Calculated properties

Task: estimate the DFT-r2SCAN result for Ga₅PSb₄ [P4/mmm, tetragonal] (remark: doubtful).
Answer: D(E) averaged from about 0.2 eV below to about 0.2 eV above EF 0.447 states/eV per atom

Q: What does MACE-MPA-0 (machine-learned potential) give for TaNb3S8 [R3m] (remark: doubtful: it includes the strain energy of another functional's geometry)?
A: The formation energy is -1.03 eV/atom.